DFT results

BeSO4 in I-4, no. 82 was studied in r²SCAN+rVV10, where its hole self-trapping energy equals 1.09 eV and its depth of the self-trapped hole's level equals 2.66 eV.